Simulation summary

monoclinic PtAg2Au2 (space group Cm, no. 8), lattice parameters set to PtCd2Ag2 values by DFT-HSE06 -> D(E) averaged from about 0.2 eV below to about 0.2 eV above EF 0.252 states/eV per atom
tetragonal VCo6Ge (space group P4/mmm, no. 123) by DFT-PBEsol -> D(E) averaged from about 0.2 eV below to about 0.2 eV above EF 1.204 states/eV per atom, degree of spin polarisation around EF -53.62 %, highest spin moment of any atom 1.481 μB
tetragonal Ti2TaNi (space group P4/mmm, no. 123) by MS1 -> D(E) averaged from about 0.2 eV below to about 0.2 eV above EF 0.802 states/eV per atom, ⟨vF⟩ 2.683 10⁵ m/s
tetragonal Mo3Cr2 (space group P4/mmm, no. 123), under uniaxial strain of +2.4% in the [001] direction, other dimensions fixed by LAK -> D(E) averaged from about 0.2 eV below to about 0.2 eV above EF 0.520 states/eV per atom
orthorhombic HgSnSeTe (space group Amm2, no. 38), lattice parameters set to PbSnSeTe values by r2SCAN+rVV10 -> D(E) averaged from about 0.2 eV below to about 0.2 eV above EF 0.477 states/eV per atom, ⟨vF⟩ 5.236 10⁵ m/s
monoclinic OsRuRh8 (space group P2/m, no. 10), -3% equibiaxial strain in (100) by DFT-PBEsol (remark: doubtful: the average over energy may be far from the value at the Fermi level itself, and can even change the other way) -> D(E) averaged from about 0.2 eV below to about 0.2 eV above EF 1.087 states/eV per atom
tetragonal Zr2TiMg3 (space group P4/mmm, no. 123) by DFT-PBEsol -> D(E) averaged from about 0.2 eV below to about 0.2 eV above EF 0.700 states/eV per atom, shear modulus (VRH average) 29.79 GPa, VRH-averaged elastic modulus E 78.88 GPa, elastic modulus C11 87.17 GPa, elastic modulus C12 67.49 GPa, elastic modulus C13 70.32 GPa
tetragonal V5MnOs4 (space group P4/mmm, no. 123), lattice parameters set to V5MnFe4 values by DFT-r2SCAN -> D(E) averaged from about 0.2 eV below to about 0.2 eV above EF 1.075 states/eV per atom
tetragonal Hf2NbGe2 (space group P4/mbm, no. 127), lattice parameters set to Ti2NbGe2 values by DFT-PBEsol -> D(E) averaged from about 0.2 eV below to about 0.2 eV above EF 0.386 states/eV per atom
monoclinic Co6PtNi (space group C2/m, no. 12), uniaxial [100] strain of +2.4% by DFT-HSE06 -> D(E) averaged from about 0.2 eV below to about 0.2 eV above EF 0.296 states/eV per atom, degree of spin polarisation around EF -32.14 %, highest spin moment of any atom 2.198 μB
Nb4V2Mo3 (space group P-3m1), +2% biaxial strain in the (0001) plane by DFT-r2SCAN -> D(E) averaged from about 0.2 eV below to about 0.2 eV above EF 1.014 states/eV per atom, ⟨σ∥⟩ (tension positive) 4.934 GPa
tetragonal Y5LiIn4 (space group P4/mmm, no. 123) by DFT-HSE06 -> D(E) averaged from about 0.2 eV below to about 0.2 eV above EF 0.394 states/eV per atom
B2 PbS, under 1.5 GPa by DFT-r2SCAN (remark: doubtful) -> D(E) averaged from about 0.2 eV below to about 0.2 eV above EF 0.237 states/eV per atom
orthorhombic SrMoO3 (space group Imma, no. 74) by WC (remark: doubtful) -> D(E) averaged from about 0.2 eV below to about 0.2 eV above EF 0.386 states/eV per atom
Mo2Ir3Co3 (space group P-6m2) by MS2 -> D(E) averaged from about 0.2 eV below to about 0.2 eV above EF 0.461 states/eV per atom, degree of spin polarisation around EF 13.15 %, highest spin moment of any atom 1.421 μB
tetragonal YAu2Al2 (space group I4/mmm, no. 139) by r2SCAN+SOC -> D(E) averaged from about 0.2 eV below to about 0.2 eV above EF 0.486 states/eV per atom
tetragonal PtNi2CuTi4 (space group P4mm, no. 99), lattice parameters set to PtNi2CuAl4 values by vdW-DF-cx -> D(E) averaged from about 0.2 eV below to about 0.2 eV above EF 1.340 states/eV per atom
tetragonal NiPt6In (space group P4/mmm, no. 123), -1% equibiaxial strain in (100) by DFT-PBEsol -> D(E) averaged from about 0.2 eV below to about 0.2 eV above EF 1.210 states/eV per atom, total energy per atom referenced to zero strain 2.254 meV per atom, ⟨σ∥⟩ (tension positive) -2.553 GPa
orthorhombic Ti2VAu (space group Ama2, no. 40) by vdW-DF3-opt1 -> D(E) averaged from about 0.2 eV below to about 0.2 eV above EF 0.819 states/eV per atom, ΔE (vs. P42/mmc phase) -11.53 meV per atom
tetragonal TiMnSe8 (space group P422, no. 89) by r2SCAN+SOC -> D(E) averaged from about 0.2 eV below to about 0.2 eV above EF 0.182 states/eV per atom
cubic Ta6WSi (space group Pm-3, no. 200) by BEEF-vdW -> D(E) averaged from about 0.2 eV below to about 0.2 eV above EF 0.802 states/eV per atom
tetragonal CrNb4 (space group I4/m, no. 87) by DFT-r2SCAN -> D(E) averaged from about 0.2 eV below to about 0.2 eV above EF 1.218 states/eV per atom
SrPd3B (space group Imma) by DFT-PBEsol -> D(E) averaged from about 0.2 eV below to about 0.2 eV above EF 0.293 states/eV per atom, shear modulus (VRH average) 37.65 GPa, VRH-averaged elastic modulus E 99.59 GPa, polycrystalline Poisson's ratio ν (Hill average) 0.323, aggregate compressional wave velocity VP 4.289 km s⁻¹, polycrystalline transverse sound velocity 2.195 km s⁻¹
trigonal PbCd2Se2Te (space group P3m1, no. 156) by DFT (LDA) -> D(E) averaged from about 0.2 eV below to about 0.2 eV above EF 0.102 states/eV per atom
hexagonal CrCo7 (space group P-6m2, no. 187) by DFT-r2SCAN (remark: doubtful) -> D(E) averaged from about 0.2 eV below to about 0.2 eV above EF 0.763 states/eV per atom, degree of spin polarisation around EF -62.73 %, shear modulus (VRH average) 87.72 GPa, VRH-averaged elastic modulus E 208.8 GPa, elastic modulus C11 336.4 GPa, elastic modulus C12 198.8 GPa
hexagonal PtNi7 (space group P-6m2, no. 187) by DFT-PBEsol -> D(E) averaged from about 0.2 eV below to about 0.2 eV above EF 1.901 states/eV per atom, degree of spin polarisation around EF -79.66 %, highest spin moment of any atom 0.702 μB, magnetocrystalline anisotropy energy E_MCA (positive favors an easy axis) -0.037 meV per atom, magnetocrystalline anisotropy energy density (positive for an easy axis) -0.537 MJ/m³, orbital moment of the most magnetic element 0.038 μB
rhombohedral BaLa2Ir (space group R-3m, no. 166), +1% equibiaxial strain in (0001), other strain components zero by vdW-DF-cx -> D(E) averaged from about 0.2 eV below to about 0.2 eV above EF 0.921 states/eV per atom, ⟨vF⟩ 3.009 10⁵ m/s, total energy per atom referenced to zero strain 1.834 meV per atom, ⟨σ∥⟩ (tension positive) 0.737 GPa
trigonal V2Fe (space group P-3m1, no. 164) by SOGGA11 -> D(E) averaged from about 0.2 eV below to about 0.2 eV above EF 1.235 states/eV per atom, ⟨vF⟩ 2.545 10⁵ m/s
cubic W3Ni (space group Pm-3n, no. 223) by DFT-r2SCAN -> D(E) averaged from about 0.2 eV below to about 0.2 eV above EF 1.014 states/eV per atom
tetragonal NbVN (space group P4/nmm, no. 129) by DFT-PBEsol -> D(E) averaged from about 0.2 eV below to about 0.2 eV above EF 0.443 states/eV per atom, shear modulus (VRH average) 158.0 GPa, VRH-averaged elastic modulus E 400.0 GPa, elastic modulus C12 213.2 GPa, elastic modulus C13 162.4 GPa, elastic modulus C33 481.2 GPa
tetragonal NbWPd8 (space group P4/m, no. 83) by TM -> D(E) averaged from about 0.2 eV below to about 0.2 eV above EF 0.724 states/eV per atom
monoclinic TiNbPd4 (space group C2/m, no. 12) by r2SCAN+SOC -> D(E) averaged from about 0.2 eV below to about 0.2 eV above EF 0.706 states/eV per atom